{"compound": "BiCmO₂Cl₂", "space_group": "P4mm", "method": "r2SCAN", "electron mass (in the ab plane) [m_e]": 0.32, "electron mass (along c) [m_e]": 0.36}
{"compound": "La₂MnGaO₆", "space_group": "P2₁/c", "method": "r2SCAN+U", "electron mass (along b) [m_e]": 1.5, "electron mass (at 10° from the normal to the ab plane) [m_e]": 1.6, "electron mass (at 10° from a) [m_e]": 2.5}
{"compound": "KCrF₃", "space_group": "P4/mmm", "method": "r2SCAN+U", "electron mass (in the ab plane) [m_e]": 1.5}
{"compound": "PSeBr", "space_group": "P2₁/c", "method": "r2SCAN+rVV10", "electron mass (at 8° from a) [m_e]": 0.79, "electron mass (along b) [m_e]": 1.0, "electron mass (at 8° from the normal to the ab plane) [m_e]": 2.8}
{"compound": "CsTlGa2Br8", "space_group": "R-3", "method": "r2SCAN+rVV10", "electron mass (in the ab plane) [m_e]": 0.48, "electron mass (along c) [m_e]": 0.80}
{"compound": "C₁₈H₁₆ClN₂OP", "space_group": "P-1", "method": "r2SCAN+rVV10", "electron mass (at 11° from [110]) [m_e]": 6.5, "electron mass (at 11° from [1−10]) [m_e]": 22, "electron mass (at 13° from the normal to the ab plane) [m_e]": 23}
{"compound": "Tl₂AgBiF₆", "space_group": "C2/m", "method": "r2SCAN", "electron mass (at 11° from the normal to the bc plane) [m_e]": 0.66, "electron mass (along b) [m_e]": 0.99, "electron mass (at 11° from c) [m_e]": 3.3}
{"compound": "Na₂PbReCl₈", "space_group": "P2/m", "method": "r2SCAN+rVV10", "electron mass (at 20° from c) [m_e]": 32, "electron mass (at 20° from the normal to the bc plane) [m_e]": 44}
{"compound": "Ag₂PHSe₄", "space_group": "P1", "method": "r2SCAN", "electron mass (at 22° from the normal to the bc plane) [m_e]": 0.23, "electron mass (at 10° from [1−11]) [m_e]": 0.31, "electron mass (at 18° from [1−1−1]) [m_e]": 0.47}
{"compound": "Mg₃Se₂S", "space_group": "Immm", "method": "r2SCAN", "electron mass (along b) [m_e]": 0.32, "electron mass (along a) [m_e]": 0.33, "electron mass (along c) [m_e]": 0.33}
{"compound": "Ag₃RuI₂F₆", "space_group": "C2/m", "method": "r2SCAN", "electron mass (along b) [m_e]": 19, "electron mass (at 7° from [101]) [m_e]": 23}
{"compound": "C34H30O8", "space_group": "P-1", "method": "r2SCAN+rVV10", "electron mass (at 18° from a) [m_e]": 0.33, "electron mass (at 6° from c) [m_e]": 5.8}
{"compound": "BSF", "space_group": "P2₁/m", "method": "r2SCAN+rVV10", "electron mass (along b) [m_e]": 0.18, "electron mass (at 7° from the normal to the bc plane) [m_e]": 2.9, "electron mass (at 7° from c) [m_e]": 16}
{"compound": "CuGaAlO₄", "space_group": "P4₁22", "method": "r2SCAN", "electron mass (in the ab plane) [m_e]": 11}
{"compound": "YHSe", "space_group": "P-6m2", "method": "r2SCAN", "electron mass (in the ab plane) [m_e]": 0.22, "electron mass (along c) [m_e]": 0.58}
{"compound": "SrAsF₅", "space_group": "Pbcm", "method": "r2SCAN", "electron mass (along b) [m_e]": 1.1, "electron mass (along c) [m_e]": 1.2, "electron mass (along a) [m_e]": 1.3}